Computed values

* WMoTe4 (P-6m2): rev-vdW-DF2 (remark: doubtful) hole mass (harmonic mean over directions) 1.442 m_e
* TaMoS4 (C2/m), +1.5% uniaxial strain along [010]: PBE+D3(BJ) (remark: doubtful) density of states within about 0.4 eV of the Fermi level 0.425 states/eV per atom